{"formula": "diamond cubic Si", "case": "Zn(Si)–Fe(i) complex, charge 0, spin 2, about Cs symmetry, nucleus: Si with 4 Si at 2.34 to 2.36 Å, 4.81 Å from the atom with the most spin, mean of 2 alike", "xc": "HSE", "remark": "the isotropic part lacks core polarization", "isotropic ²⁹Si hyperfine coupling a [MHz]": -6.38, "axial ²⁹Si hyperfine coupling b (A∥ = a + 2b) [MHz]": -1.35}
{"formula": "4H-SiC", "sg": "P63mc", "case": "B on C's site next to interstitial C, 4H polytype, charge 0, spin 1/2, on the quasi-cubic site of C, about Cs symmetry, nucleus: Si with 3 C at 1.86 to 1.88 Å and 1 B at 1.90 Å, 2.56 Å from the atom with the most spin", "xc": "r2SCAN on HSE06 geometries", "remark": "this charge is never the stable one; the isotropic part lacks core polarization", "isotropic ²⁹Si hyperfine coupling a [MHz]": -147, "axial ²⁹Si hyperfine coupling b (A∥ = a + 2b) [MHz]": -12.4}